| crystal | space group | system | theory | avg. screening shift (Ru 3d5/2) [eV] |
|---|---|---|---|---|
| RuRe2O6 | Pbcn | element: Ru | r2SCAN meta-GGA | 0.03 |